Relaxed structures from a DFT study of interstitial Na at the threading edge (a-type) dislocation in AlN (P63mc)

They can include metastable forms and reference structures, such as a clean host or a free molecule. Learned potentials proposed many of the starting structures, and made any amorphous part.

The defect in the perfect supercell (Al336N336Na), relaxed in r2SCAN:
673
Lattice="17.088 -18.8346 0 20.1949 18.8346 0 0 0 9.9566" pbc="T T T"
Al 17.114 -17.025 -0.001
Al 31.043 1.81 -0.001
Al 17.088 15.217 -0.001
Al 32.56 -0.932 0.051
Al 35.792 -0.932 0.051
Al 34.176 1.867 0.051
N 17.096 -17.035 1.898
N 15.536 -14.343 1.887
N 18.651 -14.342 1.883
N 21.756 -14.346 1.883
N 10.871 -11.654 1.884
N 13.981 -11.654 1.885
N 17.091 -11.653 1.884
N 20.201 -11.653 1.883
N 23.306 -11.657 1.883
N 9.319 -8.965 1.883
N 12.427 -8.965 1.884
N 15.536 -8.965 1.884
N 18.644 -8.965 1.883
N 21.751 -8.965 1.883
N 24.857 -8.968 1.883
N 7.767 -6.277 1.883
N 10.874 -6.276 1.883
N 13.981 -6.276 1.883
N 17.088 -6.276 1.883
N 20.195 -6.276 1.883
N 23.302 -6.277 1.883
N 26.407 -6.28 1.883
N 29.513 -6.283 1.884
N 6.216 -3.587 1.884
N 9.322 -3.587 1.883
N 12.429 -3.587 1.883
N 15.535 -3.587 1.883
N 18.641 -3.587 1.883
N 21.747 -3.587 1.883
N 24.853 -3.588 1.884
N 27.959 -3.59 1.885
N 31.064 -3.592 1.887
N 1.56 -0.898 1.887
N 4.666 -0.896 1.884
N 7.771 -0.896 1.883
N 10.877 -0.897 1.883
N 13.982 -0.898 1.883
N 17.087 -0.898 1.883
N 20.192 -0.898 1.883
N 23.297 -0.897 1.883
N 26.402 -0.897 1.884
N 29.509 -0.899 1.887
N 32.616 -0.9 1.924
N 35.736 -0.9 1.923
N 3.119 1.799 1.882
N 6.222 1.796 1.883
N 9.325 1.794 1.883
N 12.429 1.792 1.882
N 15.534 1.792 1.882
N 18.639 1.792 1.882
N 21.743 1.793 1.882
N 24.847 1.795 1.883
N 27.95 1.798 1.883
N 31.061 1.799 1.899
N 34.176 1.802 1.924
N 7.772 4.486 1.883
N 10.876 4.483 1.882
N 13.981 4.481 1.882
N 17.087 4.481 1.882
N 20.192 4.482 1.882
N 23.297 4.484 1.882
N 26.401 4.488 1.883
N 29.506 4.492 1.882
N 32.621 4.492 1.887
N 9.323 7.174 1.883
N 12.428 7.17 1.882
N 15.534 7.169 1.882
N 18.64 7.169 1.882
N 21.746 7.172 1.882
N 24.851 7.176 1.883
N 27.956 7.181 1.883
N 10.874 9.863 1.883
N 13.979 9.858 1.883
N 17.087 9.857 1.883
N 20.195 9.858 1.883
N 23.301 9.864 1.883
N 26.406 9.868 1.883
N 15.532 12.544 1.882
N 18.642 12.545 1.882
N 21.75 12.552 1.884
N 24.856 12.557 1.884
N 17.088 15.238 1.898
N 20.199 15.243 1.887
N 23.305 15.246 1.885
Al 13.981 -15.222 2.493
Al 17.097 -15.229 2.47
Al 20.205 -15.241 2.473
Al 21.754 -12.551 2.472
Al 12.425 -12.544 2.476
Al 15.538 -12.544 2.476
Al 18.648 -12.546 2.472
Al 10.873 -9.858 2.473
Al 13.981 -9.858 2.474
Al 17.09 -9.858 2.473
Al 20.198 -9.859 2.472
Al 23.303 -9.864 2.472
Al 26.408 -9.868 2.472
Al 9.321 -7.171 2.473
Al 12.428 -7.171 2.473
Al 15.535 -7.171 2.473
Al 18.642 -7.171 2.473
Al 21.748 -7.172 2.472
Al 24.853 -7.176 2.473
Al 27.958 -7.18 2.473
Al 4.665 -4.486 2.474
Al 7.77 -4.484 2.473
Al 10.876 -4.483 2.473
Al 13.982 -4.483 2.473
Al 17.088 -4.483 2.472
Al 20.193 -4.483 2.472
Al 23.299 -4.484 2.473
Al 26.403 -4.487 2.474
Al 29.507 -4.493 2.476
Al 3.118 -1.796 2.476
Al 6.221 -1.794 2.473
Al 9.325 -1.794 2.473
Al 12.429 -1.794 2.472
Al 15.534 -1.794 2.472
Al 18.639 -1.794 2.472
Al 21.744 -1.794 2.473
Al 24.848 -1.795 2.473
Al 27.95 -1.797 2.476
Al 31.048 -1.806 2.493
Al 34.176 -1.807 2.497
Al 1.573 0.897 2.47
Al 4.673 0.898 2.472
Al 7.774 0.897 2.472
Al 10.878 0.896 2.472
Al 13.982 0.895 2.472
Al 17.086 0.895 2.472
Al 20.191 0.895 2.472
Al 23.294 0.896 2.472
Al 26.396 0.897 2.472
Al 29.496 0.896 2.47
Al 32.611 0.904 2.497
Al 35.741 0.905 2.497
Al 6.221 3.59 2.472
Al 9.324 3.587 2.472
Al 12.429 3.585 2.472
Al 15.534 3.584 2.472
Al 18.639 3.584 2.472
Al 21.744 3.586 2.472
Al 24.848 3.588 2.472
Al 27.952 3.593 2.473
Al 31.06 3.606 2.47
Al 7.77 6.279 2.472
Al 10.874 6.275 2.472
Al 13.98 6.273 2.472
Al 17.087 6.273 2.472
Al 20.193 6.274 2.472
Al 23.299 6.277 2.472
Al 26.404 6.282 2.472
Al 29.509 6.289 2.472
Al 12.425 8.962 2.472
Al 15.533 8.961 2.472
Al 18.641 8.961 2.472
Al 21.749 8.964 2.472
Al 24.854 8.969 2.472
Al 27.96 8.975 2.472
Al 13.976 11.648 2.472
Al 17.087 11.648 2.473
Al 20.199 11.649 2.472
Al 23.305 11.656 2.473
Al 26.41 11.661 2.473
Al 15.524 14.333 2.47
Al 18.651 14.334 2.47
Al 21.756 14.343 2.476
Al 20.215 17.03 2.493
N 13.981 -15.237 4.388
N 17.098 -15.225 4.366
N 20.203 -15.242 4.373
N 21.753 -12.552 4.372
N 12.426 -12.549 4.376
N 15.537 -12.549 4.376
N 18.648 -12.545 4.371
N 10.873 -9.86 4.373
N 13.981 -9.86 4.373
N 17.09 -9.859 4.373
N 20.197 -9.859 4.372
N 23.303 -9.863 4.372
N 26.408 -9.867 4.372
N 9.321 -7.172 4.372
N 12.428 -7.172 4.372
N 15.535 -7.172 4.372
N 18.642 -7.171 4.372
N 21.748 -7.172 4.372
N 24.854 -7.175 4.372
N 27.958 -7.179 4.373
N 4.664 -4.485 4.373
N 7.77 -4.483 4.372
N 10.876 -4.483 4.372
N 13.982 -4.483 4.372
N 17.088 -4.483 4.372
N 20.194 -4.483 4.372
N 23.299 -4.484 4.372
N 26.405 -4.486 4.373
N 29.51 -4.489 4.376
N 3.114 -1.794 4.376
N 6.219 -1.794 4.373
N 9.324 -1.794 4.372
N 12.429 -1.794 4.372
N 15.534 -1.794 4.372
N 18.639 -1.794 4.372
N 21.745 -1.794 4.372
N 24.849 -1.795 4.373
N 27.955 -1.795 4.376
N 31.061 -1.798 4.388
N 34.176 -1.809 4.403
N 1.576 0.896 4.366
N 4.673 0.897 4.371
N 7.774 0.896 4.371
N 10.877 0.896 4.372
N 13.982 0.895 4.372
N 17.086 0.895 4.371
N 20.191 0.895 4.371
N 23.294 0.896 4.371
N 26.396 0.896 4.371
N 29.493 0.895 4.365
N 32.609 0.906 4.403
N 35.744 0.906 4.403
N 6.22 3.589 4.372
N 9.324 3.587 4.372
N 12.428 3.585 4.371
N 15.534 3.584 4.371
N 18.639 3.585 4.371
N 21.745 3.586 4.371
N 24.849 3.588 4.371
N 27.954 3.592 4.373
N 31.06 3.609 4.365
N 7.769 6.279 4.372
N 10.874 6.275 4.371
N 13.98 6.274 4.371
N 17.087 6.273 4.371
N 20.194 6.274 4.371
N 23.3 6.277 4.371
N 26.405 6.282 4.372
N 29.51 6.289 4.371
N 12.424 8.963 4.371
N 15.533 8.962 4.371
N 18.642 8.962 4.371
N 21.75 8.964 4.371
N 24.855 8.97 4.372
N 27.96 8.975 4.372
N 13.974 11.648 4.371
N 17.087 11.65 4.373
N 20.201 11.649 4.371
N 23.305 11.657 4.373
N 26.41 11.662 4.372
N 15.521 14.332 4.366
N 18.654 14.332 4.366
N 21.753 14.346 4.376
N 20.203 17.037 4.388
Al 17.131 -17.015 4.923
Al 31.026 1.819 4.923
Al 17.088 15.197 4.923
Al 15.542 -14.337 4.966
Al 18.657 -14.333 4.96
Al 21.759 -14.344 4.961
Al 10.87 -11.65 4.962
Al 13.981 -11.651 4.963
Al 17.093 -11.65 4.962
Al 23.307 -11.656 4.961
Al 20.203 -11.65 4.961
Al 9.319 -8.964 4.962
Al 12.427 -8.963 4.962
Al 15.536 -8.963 4.962
Al 18.644 -8.963 4.962
Al 21.751 -8.964 4.961
Al 24.856 -8.969 4.962
Al 7.768 -6.276 4.962
Al 10.875 -6.275 4.962
Al 13.982 -6.275 4.962
Al 17.088 -6.275 4.962
Al 20.195 -6.276 4.962
Al 23.301 -6.277 4.962
Al 26.406 -6.28 4.962
Al 29.511 -6.287 4.962
Al 6.218 -3.588 4.962
Al 9.323 -3.587 4.962
Al 12.429 -3.587 4.962
Al 15.535 -3.587 4.961
Al 18.64 -3.587 4.961
Al 21.746 -3.587 4.962
Al 24.851 -3.589 4.962
Al 27.956 -3.591 4.963
Al 31.062 -3.599 4.966
Al 1.567 -0.896 4.966
Al 4.67 -0.896 4.962
Al 7.773 -0.897 4.962
Al 10.877 -0.897 4.961
Al 13.982 -0.898 4.961
Al 17.087 -0.898 4.961
Al 20.191 -0.898 4.961
Al 23.296 -0.897 4.962
Al 26.399 -0.897 4.962
Al 29.502 -0.896 4.966
Al 32.613 -0.902 4.967
Al 35.739 -0.902 4.967
Al 3.129 1.8 4.96
Al 6.226 1.796 4.961
Al 9.327 1.794 4.961
Al 12.43 1.792 4.961
Al 15.534 1.791 4.961
Al 18.638 1.792 4.961
Al 21.742 1.793 4.961
Al 24.843 1.795 4.961
Al 27.94 1.799 4.96
Al 34.176 1.806 4.967
Al 7.773 4.486 4.961
Al 10.876 4.482 4.961
Al 13.981 4.48 4.961
Al 17.086 4.48 4.961
Al 20.192 4.481 4.961
Al 23.296 4.484 4.961
Al 26.398 4.49 4.961
Al 29.5 4.501 4.96
Al 32.616 4.497 4.966
Al 9.322 7.174 4.961
Al 12.427 7.169 4.961
Al 15.533 7.168 4.961
Al 18.64 7.168 4.961
Al 21.747 7.171 4.961
Al 24.851 7.177 4.961
Al 27.955 7.184 4.961
Al 10.872 9.861 4.962
Al 13.977 9.854 4.961
Al 17.087 9.853 4.961
Al 20.197 9.855 4.961
Al 23.302 9.863 4.962
Al 26.407 9.869 4.961
Al 15.528 12.535 4.96
Al 18.647 12.536 4.96
Al 21.752 12.549 4.962
Al 24.857 12.556 4.962
Al 20.201 15.236 4.966
Al 23.308 15.245 4.963
N 17.192 -16.98 6.822
N 30.965 1.854 6.821
N 17.088 15.128 6.822
N 15.542 -14.348 6.869
N 18.665 -14.326 6.86
N 21.762 -14.343 6.86
N 10.87 -11.653 6.862
N 13.981 -11.655 6.863
N 17.092 -11.653 6.862
N 23.308 -11.655 6.861
N 20.205 -11.648 6.861
N 9.319 -8.965 6.861
N 12.428 -8.965 6.862
N 15.535 -8.965 6.862
N 18.644 -8.964 6.861
N 21.752 -8.964 6.861
N 24.857 -8.968 6.861
N 7.767 -6.276 6.861
N 10.875 -6.276 6.861
N 13.981 -6.276 6.861
N 17.088 -6.276 6.861
N 20.195 -6.276 6.861
N 23.302 -6.277 6.861
N 26.408 -6.279 6.862
N 29.513 -6.284 6.862
N 6.216 -3.587 6.862
N 9.322 -3.587 6.861
N 12.429 -3.587 6.861
N 15.535 -3.587 6.861
N 18.641 -3.587 6.861
N 21.747 -3.587 6.861
N 24.853 -3.588 6.862
N 27.96 -3.589 6.863
N 31.071 -3.594 6.869
N 1.558 -0.89 6.869
N 4.667 -0.895 6.862
N 7.772 -0.896 6.861
N 10.877 -0.897 6.861
N 13.982 -0.898 6.861
N 17.087 -0.898 6.861
N 20.192 -0.898 6.861
N 23.297 -0.897 6.861
N 26.402 -0.896 6.862
N 29.511 -0.891 6.869
N 32.631 -0.892 6.878
N 35.721 -0.891 6.878
N 3.139 1.803 6.86
N 6.229 1.797 6.861
N 9.327 1.794 6.861
N 12.43 1.792 6.861
N 15.534 1.791 6.861
N 18.638 1.791 6.861
N 21.741 1.793 6.861
N 24.84 1.796 6.86
N 27.93 1.802 6.86
N 34.176 1.785 6.878
N 7.774 4.486 6.861
N 10.877 4.482 6.861
N 13.981 4.48 6.861
N 17.086 4.48 6.86
N 20.191 4.481 6.86
N 23.295 4.484 6.86
N 26.396 4.491 6.86
N 29.492 4.509 6.86
N 32.616 4.486 6.869
N 9.323 7.175 6.861
N 12.427 7.169 6.861
N 15.533 7.167 6.86
N 18.64 7.167 6.86
N 21.746 7.17 6.86
N 24.849 7.177 6.861
N 27.952 7.186 6.861
N 10.874 9.862 6.861
N 13.977 9.851 6.86
N 17.087 9.851 6.86
N 20.197 9.852 6.86
N 23.3 9.864 6.861
N 26.405 9.87 6.861
N 15.525 12.524 6.86
N 18.649 12.525 6.86
N 21.749 12.552 6.862
N 24.855 12.557 6.862
N 20.192 15.242 6.869
N 23.304 15.247 6.863
Al 32.457 0.993 7.35
Al 20.213 -15.236 7.45
Al 34.176 -1.984 7.35
Al 35.895 0.993 7.35
Al 27.944 3.598 7.45
Al 17.087 11.638 7.45
Al 13.981 -15.235 7.46
Al 17.12 -15.201 7.456
Al 12.425 -12.544 7.453
Al 15.538 -12.544 7.453
Al 18.654 -12.536 7.452
Al 21.756 -12.549 7.45
Al 10.873 -9.858 7.451
Al 13.981 -9.858 7.452
Al 17.09 -9.857 7.451
Al 20.2 -9.856 7.451
Al 23.304 -9.863 7.451
Al 26.408 -9.868 7.451
Al 9.321 -7.171 7.451
Al 12.428 -7.171 7.451
Al 15.535 -7.171 7.451
Al 18.642 -7.171 7.451
Al 21.749 -7.171 7.451
Al 24.853 -7.175 7.451
Al 27.957 -7.18 7.451
Al 4.665 -4.485 7.452
Al 7.77 -4.483 7.451
Al 10.876 -4.483 7.451
Al 13.982 -4.483 7.451
Al 17.088 -4.483 7.451
Al 20.193 -4.483 7.451
Al 23.299 -4.484 7.451
Al 26.403 -4.487 7.452
Al 29.507 -4.493 7.453
Al 3.118 -1.796 7.453
Al 6.221 -1.795 7.451
Al 9.325 -1.794 7.451
Al 12.429 -1.794 7.451
Al 15.534 -1.794 7.451
Al 18.639 -1.794 7.451
Al 21.744 -1.795 7.451
Al 24.847 -1.795 7.451
Al 27.95 -1.797 7.453
Al 31.059 -1.799 7.46
Al 1.609 0.903 7.456
Al 4.684 0.898 7.452
Al 7.778 0.897 7.451
Al 10.879 0.896 7.451
Al 13.982 0.895 7.451
Al 17.086 0.895 7.45
Al 20.19 0.895 7.451
Al 23.291 0.896 7.451
Al 26.385 0.897 7.452
Al 29.46 0.903 7.456
Al 6.224 3.591 7.45
Al 9.325 3.587 7.45
Al 12.429 3.585 7.45
Al 15.534 3.584 7.45
Al 18.639 3.584 7.45
Al 21.743 3.585 7.45
Al 24.845 3.589 7.45
Al 31.037 3.633 7.456
Al 7.771 6.279 7.45
Al 10.874 6.274 7.451
Al 13.98 6.272 7.45
Al 17.087 6.272 7.45
Al 20.193 6.273 7.45
Al 23.299 6.277 7.45
Al 26.401 6.284 7.45
Al 29.503 6.298 7.452
Al 12.423 8.959 7.451
Al 15.532 8.957 7.45
Al 18.642 8.958 7.45
Al 21.751 8.961 7.451
Al 24.854 8.97 7.451
Al 27.958 8.977 7.451
Al 13.97 11.639 7.452
Al 20.204 11.639 7.452
Al 23.305 11.656 7.451
Al 26.409 11.662 7.451
Al 15.511 14.3 7.456
Al 18.664 14.3 7.456
Al 21.756 14.343 7.453
Al 20.205 17.036 7.46
Na 34.176 0.001 8.319
N 20.204 -15.241 9.349
N 18.639 -1.794 9.35
N 13.982 0.895 9.35
N 17.086 0.895 9.35
N 20.191 0.895 9.35
N 9.324 3.587 9.35
N 12.428 3.585 9.35
N 15.534 3.584 9.35
N 18.639 3.585 9.35
N 21.745 3.586 9.35
N 27.953 3.593 9.349
N 7.769 6.279 9.35
N 10.874 6.275 9.35
N 13.98 6.274 9.35
N 17.087 6.273 9.35
N 20.194 6.274 9.35
N 23.3 6.277 9.35
N 15.533 8.962 9.35
N 18.642 8.962 9.35
N 17.087 11.649 9.349
N 13.981 -15.22 9.362
N 17.098 -15.235 9.354
N 21.753 -12.552 9.35
N 12.425 -12.544 9.352
N 15.538 -12.544 9.352
N 18.647 -12.546 9.351
N 10.873 -9.859 9.351
N 13.981 -9.86 9.351
N 17.09 -9.858 9.351
N 20.197 -9.859 9.35
N 23.303 -9.864 9.35
N 26.407 -9.868 9.35
N 9.321 -7.171 9.35
N 12.428 -7.171 9.351
N 15.535 -7.171 9.35
N 18.642 -7.171 9.35
N 21.748 -7.172 9.35
N 24.853 -7.175 9.35
N 27.958 -7.18 9.351
N 4.664 -4.485 9.351
N 7.77 -4.483 9.35
N 10.876 -4.483 9.35
N 13.982 -4.483 9.35
N 17.088 -4.483 9.35
N 20.194 -4.483 9.35
N 23.299 -4.484 9.35
N 26.404 -4.487 9.351
N 29.508 -4.493 9.352
N 3.118 -1.795 9.352
N 6.22 -1.794 9.351
N 9.325 -1.794 9.35
N 12.429 -1.794 9.35
N 15.534 -1.794 9.35
N 21.744 -1.794 9.35
N 24.848 -1.795 9.351
N 27.951 -1.796 9.352
N 31.047 -1.807 9.362
N 34.177 -1.83 9.352
N 1.568 0.901 9.354
N 4.672 0.898 9.351
N 7.774 0.896 9.35
N 10.877 0.896 9.35
N 23.295 0.896 9.35
N 26.397 0.897 9.351
N 29.501 0.901 9.354
N 32.591 0.916 9.353
N 35.761 0.916 9.352
N 6.22 3.589 9.35
N 24.849 3.588 9.35
N 31.059 3.599 9.354
N 26.405 6.282 9.35
N 29.51 6.288 9.351
N 12.424 8.963 9.35
N 21.75 8.964 9.35
N 24.855 8.969 9.35
N 27.96 8.975 9.351
N 13.975 11.649 9.351
N 20.2 11.65 9.351
N 23.305 11.656 9.351
N 26.41 11.662 9.351
N 15.53 14.336 9.354
N 18.645 14.336 9.354
N 21.756 14.343 9.352
N 20.217 17.029 9.362
Al 15.545 -14.329 9.945
Al 18.657 -14.336 9.942
Al 21.759 -14.344 9.94
Al 20.203 -11.651 9.94
Al 23.307 -11.656 9.94
Al 10.869 -11.649 9.941
Al 13.981 -11.649 9.942
Al 17.094 -11.648 9.941
Al 9.319 -8.963 9.94
Al 12.427 -8.963 9.94
Al 15.536 -8.963 9.941
Al 18.644 -8.963 9.94
Al 21.751 -8.965 9.94
Al 24.856 -8.969 9.94
Al 7.768 -6.276 9.94
Al 10.875 -6.275 9.94
Al 13.982 -6.275 9.94
Al 17.088 -6.275 9.94
Al 20.195 -6.276 9.94
Al 23.301 -6.277 9.94
Al 26.405 -6.281 9.94
Al 29.51 -6.288 9.941
Al 6.218 -3.588 9.94
Al 9.323 -3.587 9.94
Al 12.429 -3.586 9.94
Al 15.535 -3.587 9.94
Al 18.64 -3.587 9.94
Al 21.746 -3.587 9.94
Al 24.85 -3.589 9.941
Al 27.954 -3.592 9.942
Al 31.057 -3.607 9.945
Al 1.576 -0.897 9.945
Al 4.672 -0.896 9.941
Al 7.774 -0.897 9.94
Al 10.877 -0.897 9.94
Al 13.982 -0.898 9.94
Al 17.087 -0.898 9.94
Al 20.191 -0.898 9.94
Al 23.295 -0.897 9.94
Al 26.397 -0.897 9.941
Al 29.493 -0.898 9.945
Al 3.126 1.802 9.942
Al 6.225 1.796 9.94
Al 9.326 1.794 9.94
Al 12.43 1.792 9.94
Al 15.534 1.792 9.94
Al 18.638 1.792 9.94
Al 21.742 1.793 9.94
Al 24.844 1.795 9.94
Al 27.943 1.801 9.942
Al 7.773 4.486 9.94
Al 10.876 4.482 9.94
Al 13.981 4.481 9.94
Al 17.086 4.48 9.94
Al 20.192 4.481 9.94
Al 23.296 4.484 9.94
Al 26.398 4.489 9.94
Al 29.5 4.498 9.942
Al 32.612 4.505 9.945
Al 9.322 7.174 9.94
Al 12.427 7.169 9.94
Al 15.533 7.168 9.94
Al 18.64 7.168 9.94
Al 21.747 7.171 9.94
Al 24.851 7.176 9.94
Al 27.955 7.183 9.94
Al 10.872 9.861 9.94
Al 13.978 9.854 9.94
Al 17.087 9.853 9.94
Al 20.196 9.855 9.94
Al 23.302 9.863 9.94
Al 26.407 9.869 9.94
Al 15.531 12.536 9.942
Al 18.644 12.537 9.942
Al 21.753 12.548 9.941
Al 24.857 12.556 9.941
Al 20.206 15.229 9.945
Al 23.309 15.244 9.942
